Simulation summary

| Crystal | Method | Remark | Reaction barrier referenced to the separately adsorbed reactants [eV] |
|---|---|---|---|
| *CH2CHCHCH2 + *O → *CH2CHCHCH + *OH on Rh(100) | rev-vdW-DF2 | this method missed its lab check | 1.11 |
| cyclo[CH(O)CH2CH2CHCHCH2CH2CH](ads) + O(ads) → cyclo[CCH(O)CH2CH2CHCHCH2CH2](ads) + OH(ads) on Ir(100) | r2SCAN+rVV10//rev-vdW-DF2 | the same calculation in rev-vdW-DF2 missed its lab check | 0.87 |